Computed values

formula, space group, functional, remark, electron band mass [m0]
Br3Mg3P, Pm-3m, HSE06, -, 0.30
HfSi4C5, P3m1, SCAN+rVV10, -, 0.92
KLi2RbSe2, P4mm, PBEsol+D3(BJ), -, 0.26
C2CuK, P4/mmm, SCAN, -, 0.52
Mg4O7Zn3, I4/mmm, SCAN+rVV10, -, 0.38
Mg2P2Sr, I4/mmm, TM, -, 0.28
CaZn3O4, R-3m, LDA, -, 0.24
AsI3Zn3, Pm, PBEsol, -, 0.14
Bi2ClInSeTe3, Cm, r2SCAN, -, 0.28
Ba2CrMgO6, Fm-3m, HSE06, -, 1.10
Hg2Mg2SeTe3, P-4m2, HLE16, -, 0.17
HfLiRhSi, F-43m, HSE06, -, 0.84
ZnAlPSe, R3m, TPSS, -, 0.35
AlF4GaIn2O4, Cm, PBEsol, -, 0.31
AsGaO3, R3m, TASK, -, 0.38
Al2InS3, C2/m, MGGAC, -, 0.71
CsSrInCl6, P312, vdW-DF3-opt2, -, 0.72
Cd2HgMg2SeTe4, Cm, optPBE-vdW, -, 0.09
LaYPd2O5, Pm, r2SCAN, -, 1.40
K2Pt3Se4, Fmmm, PBEsol, -, 0.53
Br2Cl2HgK2, C2/m, PBEsol, -, 0.38
Pb6SSe5, C2/m, r2SCAN, doubtful, 0.15
KNa2O4V, I-42m, r2SCAN+D3(BJ), -, 2.38
BeCdSSe, Pmn2_1, PBEsol, -, 0.21
Au2In2S3Se, C2, MS0, -, 0.52
Ca4GeSe5, I4, HSE06, doubtful, 0.42
MgAgAuGeS4, I-4, SG4, -, 0.14
Ba2Bi2Mg, Cmc2_1, AK13, -, 0.44
Hg6S5Se, P1, r2SCAN+D3(BJ), -, 0.59
BeBr3IZn, P1, r2SCAN+D3(BJ), -, 0.47
InLiNbTe4Tl, I222, PBEsol, -, 0.41
LiN3, I4/mcm, r2SCAN, -, 1.01